Calculated properties

- diffusion of the pair of substitutional Cu and a vacancy on Ti sites along the Σ5 (210)[001] symmetric tilt grain boundary in rock-salt TiN: PBEsol (remark: not checked against measurements; may depend on the cell's width) migration activation energy E_a,m parallel to [1-20] 3.26 eV, minimum migration barrier over directions, relative to the bulk value 0.11 eV, migration barrier in the easiest direction minus the bulk's, plus the segregation energy -1.12 eV
- V2AlC (P63/mmc), Pd migration by the interstitial mechanism: PBEsol on r2SCAN geometries (remark: not checked against measurements) migration energy in the (001) plane 0.44 eV, upper bound on the 3D migration barrier 9.25 eV, highest saddle-point energy along the Pd diffusion path relative to bulk Pd 2.46 eV
- diffusion of the pair of substitutional P and a vacancy on Rh sites along the Σ5 (310)[001] symmetric tilt grain boundary in CsCl-type RhAl: PBEsol (remark: not checked against measurements) migration activation energy E_a,m parallel to [001] 1.94 eV
- diffusion of the Co vacancy along the coincidence interface of B20 CoSi(001) with Ru(0001), near-coincidence match 5:15, rotated through 11.6°, Ru layer strained in plane by 2.5% and -1.4%: RPBE (remark: the same calculation in r2SCAN missed its lab check; an idealized interface; not relaxed in its magnetic state; the interface was relaxed in a higher electronic state) migration activation energy E_a,m parallel to [100] 2.27 eV, migration activation energy E_a,m parallel to [010] 2.27 eV
- diffusion of the pair of substitutional Cu and a vacancy on Si sites in bulk fluorite NiSi2: PBEsol (remark: not checked against measurements) E_m 1.57 eV
- CTi (Fm-3m), vacancy-assisted Ir migration, substitutional on the Ti site, paired with V_Ti: optB86b-vdW on r2SCAN geometries (remark: not checked against measurements; activation energies built on it missed their lab check) activation energy for migration in three dimensions 6.57 eV, maximum saddle-point energy of the dopant-moving jumps, with the lowest dopant–vacancy pair as zero 6.57 eV
- Si2Ti (Cmcm), vacancy-assisted Re migration, substituting for Ti, with an Ti vacancy partner, cell setting a < c < b: PBEsol on r2SCAN geometries (remark: not checked against measurements; an upper bound; activation energies built on it missed their lab check) energy barrier for migration parallel to [001] 4.78 eV, upper bound on the migration barrier within the (010) plane 5.60 eV, upper bound on the 3D migration barrier 7.08 eV, maximum saddle-point energy of the dopant-moving jumps, with the lowest dopant–vacancy pair as zero 4.24 eV
- CaF2 (Fm-3m), B hopping between interstitial positions, path: the lowest for long-range travel, charge -1: HSE06 (remark: not checked against measurements) migration energy 1.17 eV